## KBiGe₂P₄ (I4̄)
DFT (PBE) results
remark: doubtful: the gap is so narrow that the bands may be inverted
electron band mass: 0.23 m₀